DFT results

a-InGaZnO₄ cooled at a rate of 270 × 10¹² K/s, O atom (neighbours Ga at 1.87 Å (which has 4 O), In at 2.15 Å (4 O), In at 2.15 Å (5 O); 2.56 Å from the defect) at an O vacancy holding two H (charge 0; as two H on metals; the missing O was bonded to 2 In, 1 Ga and 1 Zn; nearest metals Ga at 1.8 Å, In at 2.2 Å, In at 2.3 Å, Zn at 2.3 Å and In at 3.6 Å) by LAK on r²SCAN geometries (remark: such values missed their lab check; a learned potential made the glass) => quadrupole coupling C_Q of ¹⁷O 6.33 MHz, field-gradient asymmetry η 0.19